[DD-PBE0 on HSE06 geometries] monoclinic ZrO₂, Al dopant on a Zr site complexed with a Ta dopant on a Zr site (Al_Zr–Ta_Zr), -1 charge state, S = 1/2, symmetry close to C1: total net spin on aluminum atoms = 0.00 electrons, total net spin on oxygen atoms = 0.25 electrons, total net spin on tantalum atoms = 0.58 electrons, total net spin on zirconium atoms = 0.16 electrons